Simulation summary

[PBEsol] W2CoB2 (Immm): compression modulus = 360 GPa
[PBEsol] ScAlO₃ (scandium aluminate) (P2₁/m, no. 11): compression modulus = 154 GPa; vs experiment: ScAlO3 (orthorhombic perovskite, Pnma): bulk modulus 232 GPa (298 K)
[r2SCAN+rVV10] NiTeSe4 (P-1): compression modulus = 40 GPa
[r2SCAN] BiIn₄N₃ (P4̄3m, no. 215): compression modulus = 91 GPa
[PBEsol] Zr2PdCu3In2 (P-4m2): compression modulus = 140 GPa
[PBEsol] Cd2Mg3ZnS2Se4 (P1): compression modulus = 55 GPa
[PET-OMat-S (machine-learned potential)] TiHf₃CN₃ (P3m1, no. 156): compression modulus = 235 GPa
[PBEsol] Sr3FeCu2O6 (C2/m): compression modulus = 119 GPa
[PET-MAD-S 1.6 (machine-learned potential)] Bi₃Sn₂Au (Cc, no. 9): compression modulus = 37 GPa
[PBEsol] NbPt3 (Pm-3m): compression modulus = 281 GPa
[PET-MAD-S 1.6 (machine-learned potential)] Zr₂HfLuN (P4/mmm, no. 123): compression modulus = 118 GPa
[PET-OMat-S (machine-learned potential)] HfTaGe4 (C2/m): compression modulus = 114 GPa
[PBEsol] Ga₅In₂N₇ (R3m, no. 160): compression modulus = 167 GPa
[PET-MAD-S 1.6+D3(BJ) (machine-learned potential)] SnCdLiNaTe₄ (I4̄, no. 82): compression modulus = 25 GPa
[PBEsol] NaLiCa2AsP (Pm), 2 + 2 superlattice: compression modulus = 39 GPa
[PET-OMat-S (machine-learned potential)] Al₂AsPSe₆Te₂ (P1, no. 1): compression modulus = 14 GPa